DFT results

| compound | symmetry | system | theory | remark | net magnetic moment [μB per atom] |
|---|---|---|---|---|---|
| (11-20) Co5Pd3 surface | P3m1 | 5.2 Å thick film | PBEsol | - | 1.25 |
| (100) FePd3 surface | I4/mmm | 5.8 Å thick film | HSE06 | - | 1.14 |
| (100) BaMnFeAs2 surface | I-4m2 | 3.9 Å thick film | HSE03 | - | 1.40 |
| (110) EuHg surface | Pm-3m | 13.4 Å thick film | HISS | - | 3.64 |
| (0001) Fe9PtPd2 surface | P-3m1 | 6.4 Å thick film | PBEsol+SOC | - | 2.19 |
| (100) triiron aluminide surface | I4/mmm | 8.0 Å thick film | HISS | doubtful: the run may have ended in a false, metastable or unconverged electronic or spin state | 2.05 |
| (110) TiCo2Al3 surface | P4/mmm | 7.9 Å thick film | HSE06 | - | 0.44 |
| (10-11) Co2PtNi2 surface | R-3m | 8.9 Å thick film | PBEsol | - | 1.06 |